Computed values

| Compound | Space group | Case | Functional | Remark | Result | experiment |
|---|---|---|---|---|---|---|
| rhombohedral BaNi3 | No. 166 | - | HISS | - | calculated band gap 0.00 eV | - |
| alpha-TeO2 | P41212 | (100) surface, 12.1 Å film | MACE-MPA-0 (machine-learned potential) | - | surface energy 0.37 J/m² | - |
| orthorhombic HfLuO5Sc | No. 36 | N incorporated on the O sublattice (N(O)) (site 2 of 5), on 1 of 20 sublattice sites | DSH | doubtful | calculated widest gap near the Fermi level 3.718 eV | - |
| (11-20) rhombohedral La2Rh surface | No. 166 | 8.5 Å thick film | DFT (PBEsol) | - | density of states within about 0.2 eV of the Fermi level 1.210 states/eV per atom | - |
| (101) tetragonal GeMn2Se4 surface | No. 121 | 5.1 Å thick film | HSE06 hybrid DFT | not the ground state; doubtful: this k-mesh is coarse for a metal | electron affinity 4.14 eV | - |
| trigonal Ba3NaO9Ru2 | No. 164 | neutral Na self-interstitial (Na(i)), relative to the pure elements, supercell of 30 atoms | DFT (PBEsol) | - | formation energy 0.96 eV | - |
| (311) cubic Pt surface | No. 225 | 4.7 Å thick film | HSE12s | - | work function 5.99 eV | Pt (fcc (A1), Fm-3m): work function = 5.3 eV (thermionic) |
| monoclinic Mo3Se7TeV | No. 8 | - | r2SCAN+D3(BJ) | - | lattice constant a 11.60 Å; lattice constant b 6.693 Å; lattice constant c 6.697 Å | - |
| (100) tetragonal BC2LaY surface | No. 107 | 9.4 Å thick film | HSE12 | - | calculated band gap 0.00 eV | - |
| monoclinic BiSbSe2Te | No. 11 | isolated sheet, layer count 1 | HSE06+D3 | - | ionization energy 6.02 eV | - |
| (11-20) hexagonal Ca3InO surface | No. 194 | 10.2 Å thick film | r2SCAN meta-GGA | - | mean distance to the nearest neighbour 2.555 Å; distance between the film's outermost nuclei 10.03 Å; shortest distance between two atoms 2.333 Å | - |
| enargite-type Cu3PS4 | - | Hf incorporated on the Cu sublattice (Hf(Cu)) (site 1 of 2), on 1 of 12 sublattice sites | r2SCAN meta-GGA | - | lattice constant a 7.298 Å; lattice constant b 6.231 Å; lattice constant c 6.262 Å; mean distance from the doped site to its 4 nearest neighbours 2.416 Å; change in volume per atom 3.961 % | - |
| monoclinic AsGaInN | No. 8 | - | PET-OMAD-S (machine-learned potential) | - | volume 18.8 Å³ per atom | - |
| orthorhombic Al9Ru2Y3 | No. 71 | neutral Al on the Y site (Al(Y)) (17-fold site), relative to the pure elements, supercell of 28 atoms | PET-OMat-S (machine-learned potential) | - | formation energy 2.25 eV | - |
| triclinic CHf8N5 | No. 1 | O incorporated on the N sublattice (O(N)) (site 4 of 5), on 1 of 10 sublattice sites | r2SCAN+rVV10 | - | density of states within about 0.4 eV of the Fermi level 0.430 states/eV per atom | - |
| MAX-phase CGaV2 | - | Cr incorporated on the vanadium sublattice (Cr(V)), on 1 of 16 sublattice sites | r2SCAN meta-GGA | - | lattice constant a 2.916 Å; lattice constant c 12.73 Å; mean distance from the doped site to its 3 nearest neighbours 1.980 Å; change in volume per atom -0.505 % | - |